Calculated properties

Sb2Te3, recoiling Te atom, tetradymite structure, bonded to 6 Sb, 140-atom cell at 0 K, at r2SCAN+rVV10's lattice, kicked about 3° off [0001], 48° from pointing at a bonded neighbour, on a line that passes 2.4 Å from the Sb atom 2.1 Å ahead, one trajectory after a recoil of 10.9 eV
functional: r²SCAN molecular dynamics
time of maximum E_pot: 220.7 fs
PKA displacement at the potential energy maximum: 3.97 Å
Sb–Sb distance of closest approach in the simulation cell: 3.65 Å
minimum Sb–Te distance reached in the cell: 2.47 Å
Te–Te distance of closest approach in the simulation cell: 2.75 Å

AlF3, PKA on the F sublattice, α-AlF3, recoil atom with 2 Al neighbours, 176 atoms, 0 K, launched along [-0.81 -0.19 1 0.1] at 79° to the nearest bonded neighbour, passing 0.8 Å from the F atom 3.3 Å along the track, one 35.7 eV trajectory
functional: r²SCAN molecular dynamics
time of maximum E_pot: 75.4 fs
PKA displacement at the potential energy maximum: 2.59 Å
Al–Al distance of closest approach in the simulation cell: 2.73 Å
minimum Al–F distance reached in the cell: 1.29 Å
F–F distance of closest approach in the simulation cell: 1.28 Å